First-principles data

| crystal | space group | functional | remark | result |
|---|---|---|---|---|
| ordered TaGe0.25Si1.75 | P3212, #153 | r2SCAN | - | energy relative to competing phases 23 meV/atom; density of states at the Fermi level 0.33 per eV per atom |
| Li4ON2 | Imm2, #44 | r2SCAN | - | energy relative to competing phases 57 meV/atom; density of states at the Fermi level 0.08 per eV per atom |
| GaTlO2 | C2, #5 | r²SCAN+rVV10 | - | energy relative to competing phases -11 meV/atom |
| NiCaBN | P4/nmm, #129 | r2SCAN | - | energy relative to competing phases -59 meV/atom; density of states at the Fermi level 0.12 per eV per atom |
| Ti2O3 | Pbcn, #60 | r²SCAN+U | - | energy relative to competing phases 22 meV/atom |
| ordered Mg0.25Zn0.75Sb | P21, #4 | r2SCAN | - | energy relative to competing phases 29 meV/atom |
| antiperovskite AuK3O | - | r2SCAN | with spin-orbit coupling | energy relative to competing phases 31 meV/atom |
| Be5Ti4Si3 | P2/m, #10 | r2SCAN | - | energy relative to competing phases 40 meV/atom; density of states at the Fermi level 0.41 per eV per atom |